| Crystal | Symmetry | System | Method | Result |
|---|---|---|---|---|
| C | Fd-3m | interstitial Na at the 90° Shockley partial, Burgers vector 1/6⟨112⟩, line along ⟨110⟩, glide plane (111), core structure: glide set, with the double-period reconstruction, one defect per 10.1 Å of line | r2SCAN meta-GGA | d_min(Na–X) in bulk, X = any neighboring atom, charge state +1 1.73 Å; Löwdin atomic charge on Na in the bulk (q = +1) 0.86 e |
| CdTe | F-43m | interstitial Na at the Te core of the Frank partial of interstitial type, Burgers vector 1/3⟨111⟩, line along ⟨110⟩, fault plane (111), lowest core structure found, one defect per 18.5 Å of line | r2SCAN meta-GGA | distance between Na and its closest neighboring atom at the core, charge +1 3.11 Å; q_Löwdin(Na) at the dislocation core, defect charge q = +1 0.64 e; distance of the lowest-energy site from the dislocation core centre, charge state +1 0.3 Å; excess Voronoi volume of its most stable site in the clean dislocation core, for charge state +1 6.9 % |